Computed values

1. Al4PAs2Sb (No. 25), keeping the Ga4PAs2Sb lattice: MACE-MPA-0 (machine-learned potential) lowest optical phonon at the zone centre (negative if imaginary) 71.16 cm⁻¹
2. ordered HgS0.5Se0.5 (No. 156), +2.4% equibiaxial strain in (0001), other strain components zero: DFT-LDA lowest optical phonon at the zone centre (negative if imaginary) 23.30 cm⁻¹
3. CeOSe (No. 216): DFT-LDA lowest optical phonon at the zone centre (negative if imaginary) 74.06 cm⁻¹, birefringence (extraordinary less ordinary index) 0.000
4. CaCo2ZrO6 (P4/mmm): SevenNet-0 (machine-learned potential) lowest optical phonon at the zone centre (negative if imaginary) -238.1 cm⁻¹
5. ordered Zr0.75Hf0.25O2 (No. 115), +2.25% (001) biaxial strain: DFT (PBEsol) (remark: doubtful) lowest optical phonon at the zone centre (negative if imaginary) -58.53 cm⁻¹
6. ordered Sn0.25Si0.75 (No. 156): rSCAN lowest optical phonon at the zone centre (negative if imaginary) 75.70 cm⁻¹
7. cubic SrTiO3 (Pm-3m), -3% biaxial strain in the (111) plane, other dimensions held: rigid-ion Morse (force field) lowest optical phonon at the zone centre (negative if imaginary) 178.1 cm⁻¹
8. L11 NiCu (R-3m), at 4.5 GPa: DFT (PBE) lowest optical phonon at the zone centre (negative if imaginary) 126.5 cm⁻¹
9. cinnabar (mercury(II) sulfide) (No. 154), -1% (0001) biaxial strain: PBE+D3(BJ) lowest optical phonon at the zone centre (negative if imaginary) 33.66 cm⁻¹
10. AgBP2S6, sheet, +1.5% biaxial strain in its plane: r²SCAN+rVV10 lowest optical phonon at the zone centre (negative if imaginary) 40.32 cm⁻¹
11. intermetallic TaNiAl2 (No. 139): r2SCAN meta-GGA lowest optical phonon at the zone centre (negative if imaginary) 120.1 cm⁻¹
12. ordered AlP0.5As0.5 (No. 160): PET-MAD-S 1.6 (machine-learned potential) lowest optical phonon at the zone centre (negative if imaginary) 91.39 cm⁻¹